Formula  Space group  Functional  Remark  Highest optical phonon frequency at Γ [cm-1]
ordered AlP0.5As0.25Sb0.25  P3m1  MACE-MPA-0 (machine-learned potential)  without LO-TO splitting  405